Within DFT-PBEsol, a neutral As-on-Ni antisite defect (site 1 of 2) in Ni₂Pd₂TiZr₂As₄ (P1, triclinic) (33-atom cell, from the pure elements) is found to have a ΔE_f of 2.91 eV.
Within DFT (r2SCAN), a neutral Ti vacancy (site 3 of 3) in Ti3Ta2NbRu6 (I4mm) (24-atom cell, from the pure elements) is found to have a ΔE_f of 1.91 eV.
Within PET-OMat-S (machine-learned potential), a neutral La-on-Ni antisite defect (site 1 of 3) in AgNi₄La₂P₃ (P4̄m2, tetragonal) (30-atom cell, from the pure elements) is found to have a ΔE_f of 2.21 eV.
Within hybrid DFT (HSE06), the neutral O vacancy (site 2 of 3) in a sheet of copper metagermanate (CuGeO₃) (30-atom cell, from the pure elements) (remark: not the ground state; doubtful: it includes the strain energy of another functional's geometry) is found to have a ΔE_f of 3.65 eV.
Within DFT (r2SCAN), a neutral Mg vacancy (14-fold site) in Mg2Pd (I41/amd) (48-atom cell, Mg-rich) is found to have a ΔE_f of 1.74 eV.
A neutral Co-on-La antisite in MgLa2YCo (P4/mmm) (30-atom cell, from the pure elements) was studied in SevenNet-l3i5 (machine-learned potential), where its ΔE_f equals 2.05 eV.
A neutral native Be interstitial in Zn₅BeS₃Se₃ (Cm, monoclinic) (36-atom cell, from the pure elements) was studied in hybrid DFT (HSE06), where its ΔE_f equals 3.20 eV.
Within rSCAN, the neutral O vacancy in ZrSrTeO₆ (P312, trigonal) (27-atom cell, from the pure elements) (remark: doubtful: it includes the strain energy of another functional's geometry) is found to have a ΔE_f of 3.47 eV.
A neutral Se vacancy (site 1 of 2) in In2Ga2S3Se3 (C2) (30-atom cell, from the pure elements) was studied in DFT-PBEsol, where its ΔE_f equals 2.22 eV.
The neutral Cu vacancy in Cu₆Mg₆Ca (P6/mmm, hexagonal) (39-atom cell, from the pure elements) was studied in DFT-PBEsol, where its ΔE_f equals 0.92 eV.
A neutral Li-on-Ti antisite defect in TiLiNO (Pmmn, orthorhombic) (32-atom cell, from the pure elements) was studied in MACE-MPA-0 (machine-learned potential), where its ΔE_f equals 5.40 eV.
A neutral Ge-on-Si antisite (next to 2 Ge and 2 Si) in SiGe (R3) (32-atom cell, Ge-rich) was studied in DFT (LDA) (remark: doubtful: it includes the strain energy of another functional's geometry), where its ΔE_f equals 0.24 eV.
The neutral I vacancy in chromium(III) iodide (CrI₃) (P3̄1m, trigonal) (24-atom cell, Cr-rich) was studied in MACE-MPA-0 (machine-learned potential) (remark: doubtful: it includes the strain energy of another functional's geometry), where its ΔE_f equals 0.59 eV.
A neutral Al-on-Si antisite defect in AlSi₂O₆ (C222, orthorhombic) (36-atom cell, from the pure elements) was studied in DFT-PBEsol, where its ΔE_f equals 2.85 eV.
The neutral In vacancy in In₈CuAg₃ (P422, tetragonal) (24-atom cell, from the pure elements) was studied in r²SCAN+SOC (remark: doubtful: it includes the strain energy of another functional's geometry), where its ΔE_f equals 0.66 eV.
Within hybrid DFT (HSE06), the neutral Sn vacancy (site 1 of 2) in PtSn₂HfS₈ (P3m1, trigonal) (36-atom cell, from the pure elements) (remark: doubtful: it includes the strain energy of another functional's geometry) is found to have a ΔE_f of 3.18 eV.
A neutral V vacancy in ZrVPt6 (P4/mmm) (32-atom cell, from the pure elements) was studied in DFT (r2SCAN), where its ΔE_f equals 2.02 eV.
A neutral S-on-Si antisite defect in Cs₂SiS₃ (C2/m, monoclinic) (36-atom cell, from the pure elements) was studied in PBEsol+D3(BJ) (remark: doubtful: it includes the strain energy of another functional's geometry), where its ΔE_f equals 3.18 eV.
The neutral S vacancy (site 8 of 8) in Mo₂WZrS₈ (P3m1, trigonal) (36-atom cell, from the pure elements) was studied in rVV10, where its ΔE_f equals 2.45 eV.
A neutral native C interstitial in Al₂TaHf₃C₂ (P3m1, trigonal) (32-atom cell, from the pure elements) was studied in DFT (r2SCAN), where its ΔE_f equals 1.01 eV.
A neutral Nb-on-Zr antisite (next to 6 N) in Zr4NbCN4 (R-3m) (30-atom cell, from the pure elements) was studied in r²SCAN+SOC, where its ΔE_f equals 1.34 eV.
Neutral interstitial O in Ti₂SiAs₃ (P4̄m2, tetragonal) (24-atom cell, from the pure elements) was studied in DFT-PBEsol, where its ΔE_f equals -1.61 eV.
A neutral S-on-Se antisite defect (next to 1 Hg and 3 Zn) in Zn₂HgSSe₂ (P3m1, trigonal) (24-atom cell, from the pure elements) was studied in DFT (LDA), where its ΔE_f equals -0.34 eV.
Within DFT-PBEsol, the neutral Sb vacancy in gallium(III) antimonide (GaSb) (P4₂/mnm, tetragonal) (32-atom cell, Ga-rich) (remark: doubtful) is found to have a ΔE_f of 2.29 eV.
The neutral vanadium vacancy in RuMoV₂ (P4/mmm, tetragonal) (32-atom cell, from the pure elements) was studied in DFT (LDA) (remark: doubtful: it includes the strain energy of another functional's geometry), where its ΔE_f equals 3.46 eV.
The neutral Te vacancy (site 3 of 4) in VMo₃Se₄Te₄ (P1, triclinic) (24-atom cell, from the pure elements) was studied in rVV10 (remark: doubtful: it relaxed to a cell whose proportions differ from the given one's by over 8%), where its ΔE_f equals 2.19 eV.
Within rVV10, a neutral I vacancy (next to 1 Mn and 2 Pb) in PbMn2I6 (C2/m) (36-atom cell, from the pure elements) is found to have a ΔE_f of 2.53 eV.
The neutral Rh vacancy (site 2 of 4) in Rh₇Sc₃P₄ (C2/m, monoclinic) (28-atom cell, from the pure elements) was studied in hybrid DFT (HSE06) (remark: doubtful: it includes the strain energy of another functional's geometry), where its ΔE_f equals 2.32 eV.
The neutral Pd vacancy (site 2 of 2) in Pd₃Zr (I4/mmm, tetragonal) (32-atom cell, Zr-rich) was studied in DFT-PBEsol, where its ΔE_f equals 1.23 eV.
The neutral Ge vacancy in Mn₃Ge (I4/mmm, tetragonal) (32-atom cell, Mn-rich) was studied in DFT (r2SCAN), where its ΔE_f equals 1.86 eV.
Within DFT (r2SCAN), the neutral Pt vacancy (site 2 of 3) in AlPt₄La₂Ge₃ (P4̄m2, tetragonal) (30-atom cell, from the pure elements) (remark: doubtful: the cell may not be fully relaxed) is found to have a ΔE_f of 1.40 eV.
Within DFT (r2SCAN), the neutral N vacancy in Sc₃N₂ (P3̄m1, trigonal) (35-atom cell, Sc-rich) is found to have a ΔE_f of 0.63 eV.